Crystal & Symmetry & System & Theory & Result \\
\hline
orthorhombic AlPdTm & Pnma, No. 62 & - & isotropic Eliashberg theory in r2SCAN & isotropic Eliashberg T$_c$ (r2SCAN, SOC-corrected where applicable) 0.0 K \\
Ru5CuAl6 & P-3m1 & spin-orbit: if heavy & isotropic Eliashberg theory in r2SCAN & isotropic Eliashberg T$_c$ (r2SCAN, SOC-corrected where applicable) 0.0 K \\
monoclinic Hf$_4$C$_3$ & C2/m, No. 12 & spin-orbit: if heavy & Eliashberg theory (on r2SCAN's linear response, with PBEsol's spin-orbit correction) & isotropic Eliashberg T$_c$ (r2SCAN, SOC-corrected where applicable) 0.0 K; anisotropic Eliashberg Tc with the r2SCAN functional (incl. SOC correction, if any) 0.0 K; electron-phonon interaction constant λ 0.32; logarithmically averaged phonon energy ħω_log 30.2 meV; Sommerfeld constant from r2SCAN with any spin-orbit coupling correction included 6.37 mJ/(mol K²); λ × mean-squared phonon energy from r2SCAN (SOC correction included, if any) 683 meV² \\
hexagonal Ru$_2$Sc & P6$_3$/mmc, No. 194 & - & isotropic Eliashberg theory in r2SCAN & isotropic Eliashberg T$_c$ (r2SCAN, SOC-corrected where applicable) 8.1 K \\
cubic InAg$_2$Mg & Fm$\bar{3}$m, No. 225 & - & isotropic Eliashberg theory in r2SCAN & isotropic Eliashberg T$_c$ (r2SCAN, SOC-corrected where applicable) 0.0 K \\
orthorhombic Ti$_4$MgN$_5$ & Immm, No. 71 & - & isotropic Eliashberg theory in r2SCAN & isotropic Eliashberg T$_c$ (r2SCAN, SOC-corrected where applicable) 8.4 K \\
cubic AlTi$_3$C$_4$ & Pm$\bar{3}$m, No. 221 & - & isotropic Eliashberg theory in r2SCAN & isotropic Eliashberg T$_c$ (r2SCAN, SOC-corrected where applicable) 1.1 K \\